First-principles data

Within BLYP, AsIn4P2Sb (R3m) is found to have a calculated band gap of 0.0 eV.

Within HSE06@PBE, wurtzite GeC (P63mc) is found to have a calculated band gap of 3.2 eV.

Within GGA-PBEsol, La2MgNi2 (P4/mbm) (+2% biaxial strain parallel to (001), zero out-of-plane strain) (remark: doubtful) is found to have a density of states within about 0.2 eV of the Fermi level of 0.815 states/eV per atom and an energy relative to the unstrained cell of 6.914 meV/atom.

Co4Cu3Al7 (P3m1) (-0.8% uniaxial strain along [11-20]) was studied in GGA-PBE, where its mean transverse strain equals 0.240 %.